DFT results

[HSE06 on r2SCAN geometries] amorphous InGaZnO4 (cooled at 3 K/ps), O atom (bonded to 3 Ga; 3.14 Å from the defect) at an O vacancy holding one H (charge -1; as H on metal; the missing O was bonded to 2 In and 1 Zn; nearest metals In at 1.8 Å, In at 1.8 Å, Zn at 2.0 Å, Ga at 3.0 Å and Ga at 3.4 Å) (remark: such values missed their lab check; a learned potential made the glass; metals trap two of the electrons, and in HSE06 such forms are almost never as stable as charge +1): C_Q (e²qQ/h) of ¹⁷O = 6.45 MHz
[transition-state theory on HSE06-D3(BJ)//r2SCAN+rVV10 with a CCSD(T) cluster correction] amorphous SiO2 with 4.1 × 10¹⁴ Si-CH3 groups/cm², etch step (*O)2Si(CH3)2 + H2O(g) → (*O)2Si(CH3)(OH) + CH4(g) (H2O replacing CH3), reacting Si: initial d(Si-O) = 1.64, 1.65 Å, d(Si-C) = 1.84, 1.85 Å, 1.85 Å bond broken, 1.45 nm² supercell (remark: r2SCAN+rVV10 missed its lab check on barriers; may include the release of crowding strain; one patch of a glass that a learned potential made; one site of one small amorphous model): log10 of the elementary-step rate per free surface site in s⁻¹ from the gas at p = 1 Torr and T = 25 °C = -33.5, log10 of the elementary-step rate per free surface site in s⁻¹ from the gas at p = 1 Torr and T = 250 °C = -18.3, log10 of the elementary-step rate per free surface site in s⁻¹ from the gas at p = 1 Torr and T = 600 °C = -10.0, common logarithm of the rate coefficient in s⁻¹ for crossing the barrier from the adsorbed state at 25 °C = -29.1, common logarithm of the rate coefficient in s⁻¹ for crossing the barrier from the adsorbed state at 250 °C = -12.0, common logarithm of the rate coefficient in s⁻¹ for crossing the barrier from the adsorbed state at 600 °C = -2.9
[RPBE//rev-vdW-DF2] conversion of the ring species cyclo[C(CHCH2)CHCHCHCH]* to cyclo[C(CHCH)CHCHCHCH]* with release of H* onto Ir(111) (remark: not checked against measurements): reaction energy relative to isolated adsorbed species, without coadsorbate interactions = 0.12 eV
[r2SCAN+rVV10] Mg/Ti co-doped rocksalt Al0.67Sc0.33N with 2.08% Mg and 2.08% Ti on the cation sites, zero stress, one Al30Sc16TiMgN48 special quasirandom structure (SQS) (remark: not checked against measurements): a = 4.222 Å
[DFT-PBEsol] BaZrO3 perovskite, film orientation: (001), biaxial strain: -3%, SG: I4/mcm (remark: not checked against measurements): strain energy relative to the unstrained cell = 115.0 meV per formula unit, mean in-plane stress σ∥ (tension positive) = -9.1 GPa
[r2SCAN+rVV10] bare Si(100), with buckled dimers (p(2×2)), Si atom (in SiH3; bonded to 3 H, and to Si of the surface) of reacted SiH3(NEt2) (split into SiH3 (on Si) and C4H10N (on Si)), coverage 0.85 per nm² (remark: other products may be lower): Si–H bond length = 1.49 Å, d(Si–Si) to the surface = 2.34 Å, height above the topmost non-hydrogen atom of the adsorbate-free surface = 2.0 Å
[DFT-PBEsol] a stack of orthorhombic Hf0.5Zr0.5O2 between W(001) electrodes with 6.0 more O per nm², interface 2 (remark: one small model of the interface; the same calculation in HSE06 failed its lab check on electron barriers): hole barrier height from the Fermi level to the oxide VBM = 2.47 eV
[optB88-vdW//rev-vdW-DF2] NH3* + Cl* -> NH2* + HCl* on Mo (321) (remark: the same calculation in rev-vdW-DF2 missed its lab check; the barrier may be too low, as DFT didn't follow the whole path): activation barrier from reactants adsorbed at infinite separation = 2.25 eV
[r2SCAN+rVV10] wurtzite GaN with 16.7% Ca and 16.7% Ti on the cation sublattice, (0001)-oriented film at +2% biaxial strain, single Ga32Ca8Ti8N48 special quasirandom structure (remark: this method missed its lab check): ε∞,⊥ = 6.14, extraordinary component of the high-frequency dielectric tensor, E ∥ c = 6.21
[r2SCAN ΔSCF on r2SCAN+rVV10 geometries] clean (0001)-oriented α-Al2O3 surface, surface O atom (bonded to 5 Al; 2.1 Å below the adsorbate-free surface's top heavy atom; one of 3 alike) beside reacted SiCl4 (split into Cl3Si (on Al and O) and Cl (on Al)), 0.73 nm⁻² coverage (remark: its lab check passed, but had no case like this; other products may be lower): O 1s core-level binding energy (CLBE, from the surface's pre-adsorption vacuum level, aligned to one measured peak) = 535.94 eV, ΔEB(O 1s) relative to the substrate line = 0.60 eV, O 1s initial-state shift vs. the substrate line = 0.66 eV, O 1s XPS shift due to final-state effects, measured from the substrate's own peak = -0.06 eV
[HISS] beta-Si3N4, Se-on-N substitution, N sublattice position coordinated by 3 Si atoms, mean separation 1.74 Å, total spin magnetization 1 μB (charge state -2), 0 μB (charge state -3) (remark: it has rearranged away from the named sites; one charge is never the lowest (negative U); one vibration describes it poorly; such values missed their lab check): S (q = -2, from the q = -3 geometry) = 46, effective mode energy in charge state -2, one-dimensional -2/-3 configuration coordinate = 30 meV, S (q = -3, from the q = -2 geometry) = 31, effective mode energy in charge state -3, one-dimensional -2/-3 configuration coordinate = 32 meV, emission FWHM at 0 K for hole capture in charge state -3 = 0.47 eV
[DFT-PBEsol] Ni in Fm-3m, cubic, silver impurity atom on the (111) facet, Ag substituting for a mid-terrace surface Ni atom on unreconstructed vicinal (332), close-packed B-type steps (triangular microfacet), terrace width 11.3 Å, one Ag per 7.3 Å of step: Δz above the unrelaxed top layer of the terrace = 0.42 Å, nearest Ag–Ni separation = 2.54 Å
[rev-vdW-DF2//r2SCAN+rVV10] C2H4 adsorbed on amorphous HfO2 with 6.7 OH per nm², coverage 0.84 per nm², intact (remark: not checked against measurements; one small patch, and a learned potential made the glass): E_slab+ads − E_slab − E_ads,free = -0.40 eV
[r2SCAN+rVV10] HCl adsorbed on AlN(0001), with OH on three in four of the top Al atoms and H2O on the rest, coverage 1.00 per nm², reacted: split into Cl (unbound) and H (on O), 1 Cl-H bond opened (remark: not checked against measurements; the slab has an unscreened polarization field; the surface is metastable, as it has a lower form; other products may be lower): reaction energy for chemisorption from the gas, with reaction at the surface (negative = exothermic) = -0.96 eV
[r2SCAN on r2SCAN+rVV10 geometries] bare C54-TiSi2(001), intact adsorbed PH3, coverage 0.64 per nm² (remark: the thin slab distorts; the surface is metastable, as it has a lower form; at best metastable, as a reacted form is lower): surface work function in the presence of the adsorbate = 3.49 eV
[rev-vdW-DF2] WCl5 in C2/m, monoclinic (remark: not checked against measurements; open d shells are described poorly without a U): harmonic formation free energy at 200 °C relative to solid W and gaseous Cl2 at 1 bar = -0.686 eV atom⁻¹, harmonic formation free energy at 300 °C relative to solid W and gaseous Cl2 at 1 bar = -0.624 eV atom⁻¹, harmonic formation free energy at 400 °C relative to solid W and gaseous Cl2 at 1 bar = -0.564 eV atom⁻¹